PBEsol+D3 predicts that Na2Sb2SeS3 in Pm (remark: doubtful: it includes the strain energy of another functional's geometry) has an energy of mixing from NaSbSe2 and NaSbS2 in the R-3m structure of 30.52 meV/atom.